First-principles data

Within rev-vdW-DF2//r2SCAN+rVV10, the reaction O-Mo(NtBu)2(NMe2)* + H → O-Mo(NtBu)2* + HNMe2 (ligand's removal by a hydrogen atom; following O-H* + Mo(NtBu)2(NMe2)2 → O-Mo(NtBu)2(NMe2)* + HNMe2; the grafted Mo is bonded to one O of the surface) on α-cristobalite SiO2(101) with 4.9 single silanols per nm² (1.63 nm² cell) (remark: not checked against measurements; the surface has already gained unpaired spins) is found to have an E_ads before reaction (negative = bound) of -0.93 eV.
Within HSE06-D3(BJ)//r2SCAN+rVV10, the reaction H2(g) + Cl* → H* + HCl(g) (exchange with a surface group; the two bonds swap partners) at a surface Si atom on Si(001)-(2×1):Cl with a single C atom directly beneath the reaction site (lateral cell area of 2.36 nm²) (remark: not checked against measurements) is found to have an E_ads before reaction (negative = bound) of -0.05 eV, a reaction energy after desorption of the gaseous product, relative to the separated reactants of 0.70 eV, a reaction energy from separated reactants to adsorbed products, before desorption of 0.52 eV and an energy needed to release the adsorbed product into the gas phase of 0.18 eV.
The reaction Ge2H6(g) → GeH3* + GeH3* (dissociative adsorption; GeH3 goes to the Si atom and GeH3 to the P atom) at the two atoms of one dimer (bare Si and bare P) on H-terminated Si(001)-(2×1) except at the reaction site (lateral cell area of 2.36 nm²) was studied in HSE06-D3(BJ)//r2SCAN+rVV10 (remark: not checked against measurements), where its E_ads before reaction (negative = bound) equals -0.63 eV.
Within RPBE//r2SCAN+rVV10, the reaction PH3(g) + H* → PH2* + H2(g) (exchange with a surface group; the two bonds swap partners) at a surface Si atom on H-covered Si0.5Ge0.5(001)-2×1, strained to the lattice of Si (−2.0%) (2.36 nm² cell) (remark: not checked against measurements; one random arrangement of the alloy) is found to have an E_ads before reaction (negative = bound) of 0.20 eV, a reaction energy after desorption of the gaseous product, relative to the separated reactants of -0.07 eV, a reaction energy from separated reactants to adsorbed products, before desorption of -0.05 eV and an energy needed to release the adsorbed product into the gas phase of -0.01 eV.
The ligand transfer O* + CF4 → O-CF3* + F*, which hands F to a top Zn atom (originally bonded to 3 O) on unmodified (10-10) surface of B4-type (wurtzite) ZnO (A = 1.34 nm² per surface cell) was studied in rev-vdW-DF2//r2SCAN+rVV10 (remark: not checked against measurements), where its E_ads before reaction (negative = bound) equals -0.20 eV and its reaction energy relative to the separated reactants equals -1.42 eV.
The reaction NH3(g) → NH2* + H* (dissociative adsorption) at the two atoms of one dimer (bare Ge and bare Ge) on clean (001) surface of germanium with 2×1 periodicity (lateral cell area of 2.56 nm²) was studied in RPBE//r2SCAN+rVV10 (remark: not checked against measurements), where its E_ads before reaction (negative = bound) equals -0.63 eV and its reaction energy from separated reactants to product equals -0.31 eV.
Within HSE06-D3(BJ)//r2SCAN+rVV10, the etch step (*O)2(*SiH)SiF + HF(g) → (*O)(*SiH)SiF2 + *OH (HF breaking the Si-O back bond; O inserted in two of its back bonds) on Si(100)-2×1 with the dangling bond of every dimer atom saturated by one H (1.18 nm² slab model) (remark: not checked against measurements) is found to have an adsorption energy E_ads before reaction (negative = exothermic) of -0.35 eV and a product energy relative to the separated reactants of -0.42 eV.
The etch step HF(g) → F (on 1 Hf) + H (on 1 O) (HF splitting its H-F bond, starting over Hf and O) on hydroxylated monoclinic HfO2(-111) slab with surface densities of 2.3 terminal OH, 2.3 bridging OH and 2.3 H2O per nm² (A = 1.31 nm² per surface cell) was studied in RPBE//r2SCAN+rVV10 (remark: not checked against measurements), where its E_ads before reaction (negative = bound) equals -0.32 eV, its reaction energy relative to the separated reactants equals -0.94 eV and its energy of reaction ΔEr for the same dissociation to the most energetically favorable product found (referenced to separated reactants, bonding not necessarily as written) equals -0.89 eV.